SnGeS2Te2, nanosheet by PBEsol (remark: doubtful) -> work function φ 5.25 eV
(100) LiZrSiP surface (P4/nmm), 7.1 Å film by LDA -> work function φ 4.24 eV
(100) Zr2Ga surface (I4/mcm), 13.2 Å film by PBEsol -> work function φ 3.23 eV
(001) body-centered tetragonal indium surface, 6.8 Å film by LDA -> work function φ 4.36 eV; vs experiment: In (tetragonal, I4/mmm): work function = 4.12 eV
IrV, (110) film, about 8 Å thick, with Rh for the outermost Ir by PBEsol -> work function φ 4.69 eV
PtPdGeSi (Pmn21), (100) surface, 5.4 Å film by optB88-vdW -> work function φ 4.68 eV
Ga3N2As (I-4m2), (100) surface, 3.5 Å film by PBE -> work function φ 3.86 eV
ε-Cu3Sb (Pmmn), (100) surface, 8.6 Å film by PW91 -> work function φ 4.18 eV
(110) Heusler TiNi2Al surface, 4.2 Å film by PBE -> work function φ 4.26 eV
(11-20) WSiC2 surface (P63mc), 7.7 Å film by PBEsol -> work function φ 4.74 eV
(0001) hexagonal close-packed rhodium surface, 11.0 Å film by PBE -> work function φ 5.21 eV; vs experiment: Rh (Fm-3m): work function = 4.9 eV (polycrystal, Richardson fit with A = 100, thermionic emission)
SrIn2Al2 (Imm2), (100) surface, 7.1 Å film by PBE -> work function φ 3.88 eV
(010) LaAu surface (Cmcm), 22.7 Å film by r2SCAN -> work function φ 2.73 eV
(010) CaSn surface (Cmcm), 5.6 Å film by LDA -> work function φ 2.73 eV
(110) B2 PtAl surface (Pm-3m), 10.9 Å film by WC -> work function φ 4.95 eV
(10-10) CdMn3Te4 surface (P-3m1), 7.3 Å film by r2SCAN (remark: not the ground state) -> work function φ 4.91 eV